Simulation summary

With HSE06, we obtain for Sc on Hf's site next to Zr on Hf's site in monoclinic HfO2 (P21/c) (charge +1, spin 1, about C1 symmetry, nucleus: O with 1 Sc at 2.16 Å and 2 Hf at 2.16 to 2.23 Å, with the most spin) a ¹⁷O Fermi contact term of -22.4 MHz, an axial component of the ¹⁷O hyperfine tensor, (A∥ − A_iso)/2 of -60.9 MHz, a C_Q(¹⁷O) of -14.5 MHz, an EFG asymmetry parameter η of 0.10, a net spin within the atom's Voronoi cell of 0.821 electrons and a local s-channel spin population (PAW-sphere projection) of 0.012 electrons.
Calculations on an O self-interstitial next to an O self-interstitial in cubic Y2O3 (charge +1, spin 1/2, about C1 symmetry, nucleus: O with 4 Y at 2.27 to 2.32 Å, 2.68 Å from the atom with the most spin) with DD-PBE0 on HSE06 geometries yield a ¹⁷O Fermi contact term of -2.86 MHz, an axial component of the ¹⁷O hyperfine tensor, (A∥ − A_iso)/2 of -4.59 MHz, a C_Q(¹⁷O) of -0.79 MHz and a net spin within the atom's Voronoi cell of 0.024 electrons.
With r2SCAN on HSE06 geometries, we obtain for a substitutional Li impurity at the Mg site next to a substitutional Ga impurity at the Mg site in MgO (Fm-3m, No. 225) (charge -1, spin 1/2, about C2v symmetry, nucleus: O with 5 Mg at 2.05 to 2.12 Å and 1 Ga at 2.18 Å, 2.18 Å from the atom with the most spin, mean of 2 alike) (remark: this charge is never the stable one; in a test radical the isotropic part was over 25% off the all-electron value) a ¹⁷O Fermi contact term of -121 MHz and an axial component of the ¹⁷O hyperfine tensor, (A∥ − A_iso)/2 of -10.4 MHz.
Calculations on a substitutional P impurity at the Si site next to a substitutional B impurity at the Si site in HfSiO4 (I4_1/amd, No. 141) (charge -1, spin 1/2, about C1 symmetry, nucleus: O with 1 P at 1.68 Å and 2 Hf at 2.11 to 2.14 Å, 1.68 Å from the atom with the most spin) with DD-PBE0 on HSE06 geometries (remark: this charge is never the stable one) yield a ¹⁷O Fermi contact term of -150 MHz, an axial component of the ¹⁷O hyperfine tensor, (A∥ − A_iso)/2 of -27.0 MHz, a C_Q(¹⁷O) of -4.32 MHz and a net spin within the atom's Voronoi cell of 0.169 electrons.
Calculations on a substitutional Fe impurity at the Ga site next to a substitutional Al impurity at the Ga site in beta-Ga2O3 (charge 0, spin 5/2, on the Ga site with 6 O at a mean 2.00 Å and the Ga site with 6 O at a mean 2.00 Å, about C1 symmetry, nucleus: O with 2 Ga at 1.83 Å and 1 Fe at 1.96 Å, 1.96 Å from the atom with the most spin) with HSE06 yield a ¹⁷O Fermi contact term of -15.8 MHz, an axial component of the ¹⁷O hyperfine tensor, (A∥ − A_iso)/2 of -1.95 MHz, a C_Q(¹⁷O) of 5.83 MHz, an EFG asymmetry parameter η of 0.19, a net spin within the atom's Voronoi cell of 0.110 electrons and a local s-channel spin population (PAW-sphere projection) of 0.009 electrons.
With HSE06, we obtain for a substitutional vanadium impurity at the Zn site in zincite (ZnO) (charge +1, spin 1, about C3v symmetry, nucleus: O with 1 V at 1.91 Å and 3 Zn at 2.02 to 2.04 Å, 1.91 Å from the atom with the most spin, mean of 3 alike) a ¹⁷O Fermi contact term of 2.90 MHz, an axial component of the ¹⁷O hyperfine tensor, (A∥ − A_iso)/2 of 1.94 MHz, a C_Q(¹⁷O) of -0.35 MHz, an EFG asymmetry parameter η of 0.56, a net spin within the atom's Voronoi cell of 0.028 electrons and a local s-channel spin population (PAW-sphere projection) of -0.001 electrons.
Calculations on a substitutional Sc impurity at the Zr site in m-ZrO2 (charge +1, spin 1, about C1 symmetry, nucleus: O with 3 Zr at 2.05 to 2.22 Å, 4.08 Å from the atom with the most spin) with PBEsol on HSE06 geometries (remark: a lower, rearranged state exists) yield a ¹⁷O Fermi contact term of -5.27 MHz, an axial component of the ¹⁷O hyperfine tensor, (A∥ − A_iso)/2 of -9.45 MHz, a C_Q(¹⁷O) of -2.13 MHz and a net spin within the atom's Voronoi cell of 0.128 electrons.
Calculations on F on O's site next to Hf on Al's site in α-Al2O3 (R-3c) (charge -1, spin 1/2, about C1 symmetry, nucleus: O with 3 Al at 1.82 to 1.99 Å and 1 Hf at 2.12 Å, 2.12 Å from the atom with the most spin) with HSE06 yield a ¹⁷O Fermi contact term of -11.3 MHz, an axial component of the ¹⁷O hyperfine tensor, (A∥ − A_iso)/2 of -6.61 MHz, a C_Q(¹⁷O) of 2.80 MHz, an EFG asymmetry parameter η of 0.45, a net spin within the atom's Voronoi cell of 0.054 electrons and a local s-channel spin population (PAW-sphere projection) of 0.001 electrons.
With HSE06, we obtain for Si on Hf's site next to W on Hf's site in HfZrO4 (Pc) (polar orthorhombic phase, Hf and Zr in alternate (001) planes, charge 0, spin 1, about C1 symmetry, nucleus: O with 1 W at 1.97 Å and 2 Zr at 2.01 to 2.11 Å, 1.97 Å from the atom with the most spin) a ¹⁷O Fermi contact term of 2.07 MHz, an axial component of the ¹⁷O hyperfine tensor, (A∥ − A_iso)/2 of -2.89 MHz, a C_Q(¹⁷O) of -2.48 MHz, an EFG asymmetry parameter η of 0.75, a net spin within the atom's Voronoi cell of 0.071 electrons and a local s-channel spin population (PAW-sphere projection) of -0.001 electrons.
With PBEsol on HSE06 geometries, we obtain for a substitutional Nb impurity at the Sn site next to a substitutional Ga impurity at the Sn site in cassiterite (SnO2) (charge +1, spin 1/2, about Cs symmetry, nucleus: O with 1 Ga at 1.96 Å and 2 Sn at 2.09 to 2.10 Å, 2.78 Å from the atom with the most spin, mean of 2 alike) a ¹⁷O Fermi contact term of -1.68 MHz, an axial component of the ¹⁷O hyperfine tensor, (A∥ − A_iso)/2 of -8.07 MHz, a C_Q(¹⁷O) of 5.99 MHz and a net spin within the atom's Voronoi cell of 0.051 electrons.
With PBEsol on HSE06 geometries, we obtain for a substitutional Mn impurity at the Ge site in rutile GeO2 (charge 0, spin 3/2, about D2h symmetry, nucleus: O with 3 Ge at 1.88 to 1.92 Å, 4.32 Å from the atom with the most spin, mean of 2 alike) a ¹⁷O Fermi contact term of 0.31 MHz, an axial component of the ¹⁷O hyperfine tensor, (A∥ − A_iso)/2 of 0.21 MHz, a C_Q(¹⁷O) of 7.87 MHz and a net spin within the atom's Voronoi cell of -0.004 electrons.